Within DFT (r2SCAN), cubic NbOsSn (space group #216) is found to have an atomic volume of 20.1 Å³/atom.

Within DFT (r2SCAN), NaCaBO3 (space group C2/m) is found to have an ε_inf of 2.70, a lowest optical phonon frequency at Γ of -91 1/cm and a highest optical phonon frequency for q → 0 including the nonanalytic term of 1378 1/cm.

Within DFT (PBEsol), Sr2Cu2Tl (space group R-3m) (wavelength: 555, thickness: 10) is found to have a b* value of 13, a chroma √(a*² + b*²) of 13, a solar absorptance of a flat surface of 34 %, a luminous transmittance in daylight (10 nm film) of 45 %, a width of the hyperbolic energy window of 0.00 eV and a difference in reflectivity between polarization directions at a wavelength of 555 nm of 14 points.

orthorhombic GeRuTi (space group #46) was studied in r2SCAN, from the optical spectrum, where its intraband plasma energy ħω_p equals 1.71 eV.